Calculated properties

r²SCAN run on tetragonal ScAgSe2 (space group I-42d) (remark: without LO-TO splitting) finished: highest phonon wavenumber at q = 0 (without LO–TO splitting) = 281 cm^-1
HSE06 run on tetragonal Ga4Cu3Ti (space group P4/mmm) (remark: without LO-TO splitting) finished: highest phonon wavenumber at q = 0 (without LO–TO splitting) = 269 cm^-1
PBEsol run on rhombohedral HgCd2Be2S5 (space group R3m) (remark: without LO-TO splitting) finished: highest phonon wavenumber at q = 0 (without LO–TO splitting) = 622 cm^-1
PET-OMat-S (machine-learned potential) run on orthorhombic Si3C (space group Imm2), in the unit cell of Ge3C (remark: without LO-TO splitting) finished: highest phonon wavenumber at q = 0 (without LO–TO splitting) = 561 cm^-1
r2SCAN+rVV10 run on monoclinic NbHfZr2Se8 (space group C2/m) (remark: without LO-TO splitting) finished: highest phonon wavenumber at q = 0 (without LO–TO splitting) = 263 cm^-1
r²SCAN run on cubic ZrHf3O (space group Pm-3m) (remark: without LO-TO splitting) finished: highest phonon wavenumber at q = 0 (without LO–TO splitting) = 433 cm^-1
PET-OMAD-S (machine-learned potential) run on hexagonal Y2CSe (space group P63/mmc) (remark: without LO-TO splitting) finished: highest phonon wavenumber at q = 0 (without LO–TO splitting) = 498 cm^-1
r²SCAN run on orthorhombic CdMg3O4 (space group Pmmm), +0.75% [100] uniaxial strain (remark: without LO-TO splitting) finished: highest phonon wavenumber at q = 0 (without LO–TO splitting) = 584 cm^-1
r²SCAN run on tetragonal RhZrLu2 (space group P4/mmm) (remark: without LO-TO splitting) finished: highest phonon wavenumber at q = 0 (without LO–TO splitting) = 133 cm^-1
r²SCAN run on Sr2NCl (space group R-3m) (remark: without LO-TO splitting) finished: highest phonon wavenumber at q = 0 (without LO–TO splitting) = 393 cm^-1
HSE06 run on cubic SnCuAgSc (space group F-43m) (remark: without LO-TO splitting) finished: highest phonon wavenumber at q = 0 (without LO–TO splitting) = 205 cm^-1
PBEsol run on L12 Pd3V, +0.75% [111] uniaxial strain (remark: not the ground state; without LO-TO splitting) finished: highest phonon wavenumber at q = 0 (without LO–TO splitting) = 225 cm^-1
PET-OMat-S (machine-learned potential) run on trigonal ScLiCs2Cl6 (space group P-3m1) (remark: without LO-TO splitting) finished: highest phonon wavenumber at q = 0 (without LO–TO splitting) = 371 cm^-1
HSE06 run on monoclinic TiSrF5 (space group C2/c), pressurized to 1.5 GPa (remark: without LO-TO splitting) finished: highest phonon wavenumber at q = 0 (without LO–TO splitting) = 589 cm^-1
PBEsol run on tetragonal AgCoTi4 (space group P4/mmm) (remark: without LO-TO splitting) finished: highest phonon wavenumber at q = 0 (without LO–TO splitting) = 329 cm^-1
HSE06 run on TiMo2GaC2 (space group P63/mmc) (remark: without LO-TO splitting) finished: highest phonon wavenumber at q = 0 (without LO–TO splitting) = 759 cm^-1
SOGGA run on B33 PdZr (remark: without LO-TO splitting) finished: highest phonon wavenumber at q = 0 (without LO–TO splitting) = 181 cm^-1
r²SCAN run on trigonal Al5BN6 (space group P31m) (remark: without LO-TO splitting) finished: highest phonon wavenumber at q = 0 (without LO–TO splitting) = 823 cm^-1
PET-OMAD-S (machine-learned potential) run on rhombohedral NiRhSi4 (space group R-3m) (remark: without LO-TO splitting) finished: highest phonon wavenumber at q = 0 (without LO–TO splitting) = 391 cm^-1
r²SCAN run on Ni5SiAs (space group P4/mmm) (remark: without LO-TO splitting) finished: highest phonon wavenumber at q = 0 (without LO–TO splitting) = 329 cm^-1
rVV10 run on BiGa3Se6 (space group Pm) (remark: without LO-TO splitting) finished: highest phonon wavenumber at q = 0 (without LO–TO splitting) = 271 cm^-1
r²SCAN run on SrSnV2O8 (space group P-3m1) (remark: without LO-TO splitting) finished: highest phonon wavenumber at q = 0 (without LO–TO splitting) = 983 cm^-1
PBEsol run on tetragonal Mg4RbP2As (space group P4/mmm), uniaxially strained by +3.6% along [100], zero transverse strain (remark: without LO-TO splitting) finished: highest phonon wavenumber at q = 0 (without LO–TO splitting) = 347 cm^-1
SG4 run on tetragonal Rb2SeBr4 (space group I4/mmm), -1% (110) biaxial strain (remark: without LO-TO splitting) finished: highest phonon wavenumber at q = 0 (without LO–TO splitting) = 183 cm^-1
SevenNet-0 (machine-learned potential) run on rhombohedral BiScBa2O6 (space group R-3), -2% (0001) biaxial strain (remark: without LO-TO splitting) finished: highest phonon wavenumber at q = 0 (without LO–TO splitting) = 681 cm^-1
PBEsol run on tetragonal ScB3N4 (space group P-4m2) (remark: without LO-TO splitting) finished: highest phonon wavenumber at q = 0 (without LO–TO splitting) = 1075 cm^-1
r²SCAN run on stannite Cu2HgGeTe4 (space group I-42m) (remark: without LO-TO splitting) finished: highest phonon wavenumber at q = 0 (without LO–TO splitting) = 223 cm^-1
PET-MAD-S 1.6 (machine-learned potential) run on rhombohedral Zn3Ag2 (space group R-3m) (remark: without LO-TO splitting) finished: highest phonon wavenumber at q = 0 (without LO–TO splitting) = 163 cm^-1
r2SCAN+D3(BJ) run on tetragonal Zn4O3S (space group I-42m), pressurized to 12 GPa (remark: without LO-TO splitting) finished: highest phonon wavenumber at q = 0 (without LO–TO splitting) = 577 cm^-1
PET-OMAD-S (machine-learned potential) run on A15 V3Ge (space group Pm-3n), -1% [001] uniaxial strain (remark: without LO-TO splitting) finished: highest phonon wavenumber at q = 0 (without LO–TO splitting) = 275 cm^-1
HISS run on tetragonal PdIrSc2 (space group P4/mmm) (remark: doubtful: differences from other cells or methods may come from unequal k-meshes, smearings or other settings; without LO-TO splitting) finished: highest phonon wavenumber at q = 0 (without LO–TO splitting) = 329 cm^-1
rigid-ion Morse (force field) run on tetragonal NiMgO2 (space group I41/amd), -1% (001) biaxial strain (remark: not the ground state; without LO-TO splitting) finished: highest phonon wavenumber at q = 0 (without LO–TO splitting) = 664 cm^-1